DFT results

gaseous Co(CH3O)Cp by ωB97X-D3(BJ) -> dipole moment μ 1.28 D
gaseous Rh(CH2CHCH2)2I by ωB97X-D3(BJ) -> dipole moment μ 6.06 D
free pair of neutral hydrogen and manganese atoms, lowest-lying state found, taken as positive with the positive pole at Mn by scalar-relativistic r2SCAN -> dipole moment function μ(R) at R = 1.2 Å 1.24 D, dipole moment function μ(R) at R = 1.3 Å 1.19 D
gaseous SiCl2(N(SiH3)2)(CH2CH2CH3) by ωB97X-D3(BJ) -> dipole moment μ 2.16 D
free pair of neutral potassium and chromium atoms, lowest-lying state found, taken as positive with the positive pole at Cr by scalar-relativistic r2SCAN -> dipole moment function μ(R) at R = 0.2 Å -2.06 D, dipole moment function μ(R) at R = 0.25 Å -3.35 D, dipole moment function μ(R) at R = 0.3 Å -3.75 D, dipole moment function μ(R) at R = 0.35 Å -2.70 D, dipole moment function μ(R) at R = 0.4 Å -1.47 D, dipole moment function μ(R) at R = 0.45 Å -1.17 D
gaseous AsOCl2, name: dichlorooxoarsenic by ωB97M-V without VV10//ωB97X-D3(BJ) -> μ 2.06 D
an isolated pair of neutral H and Rh atoms, lowest electronic state found, positive if the Rh end is positive by scalar-relativistic r2SCAN -> dipole moment function μ(R) at R = 0.05 Å -0.21 D, dipole moment function μ(R) at R = 0.07 Å -0.42 D, dipole moment function μ(R) at R = 0.1 Å -0.65 D, dipole moment function μ(R) at R = 0.125 Å -0.72 D, dipole moment function μ(R) at R = 0.15 Å -0.73 D, dipole moment function μ(R) at R = 0.2 Å -0.72 D
gaseous cyclo[C(CH3)CH2CH2CHCHCH] by PBE0-D3(BJ) -> dipole moment μ 0.73 D, HOMO energy level -5.91 eV, computed E_LUMO − E_HOMO 5.31 eV, zero-point energy (ZPE) 394.9 kJ mol⁻¹, Sm° (T = 298 K) 339 J/(mol K)
gaseous PtI by PBE0-D3(BJ) (remark: spin-orbit coupling is treated only roughly) -> electric dipole moment 1.83 D, HOMO energy level -6.75 eV, computed ΔE_HOMO-LUMO 2.43 eV, zero-point energy (ZPE) 1.4 kJ mol⁻¹, standard-state entropy at 298 K 275 J/(mol K), wavenumber of the strongest IR-active mode in the harmonic approximation 227 1/cm
gaseous GaH2Ph, name: dihydrido(phenyl)gallium by ωB97M-V without VV10//ωB97X-D3(BJ) -> μ 0.93 D
gaseous Co(tfac)2, tfac: trifluoroacetylacetonato by PBE0-D3(BJ) -> electric dipole moment 4.14 D, HOMO energy level -7.36 eV, computed ΔE_HOMO-LUMO 5.18 eV, zero-point energy (ZPE) 474.2 kJ mol⁻¹, standard-state entropy at 298 K 656 J/(mol K), wavenumber of the strongest IR-active mode in the harmonic approximation 1663 1/cm
gaseous Rh(SiHCl2)(CO)2 by ωB97X-D3(BJ) -> dipole moment μ 1.00 D